First-principles data

HSE06 run on HoCuSnCl6 in R-3 (remark: 4f levels left out) finished: calculated smallest direct gap = 4.33 eV